DFT results

Within rev-vdW-DF2, Mo(N(CH3)2)4 adsorbed on Mo(110) precovered with 24.0 B per nm² (1.75 nm² cell) (remark: the search may have missed a lower arrangement of the layer) is found to have a minimum adsorbate–surface Mo–B distance of 2.26 angstrom, a minimum adsorbate–surface N–B distance of 1.53 angstrom, a longest molybdenum-nitrogen bond length in the adsorbate of 2.29 angstrom and a longest carbon-nitrogen bond length in the adsorbate of 1.48 angstrom.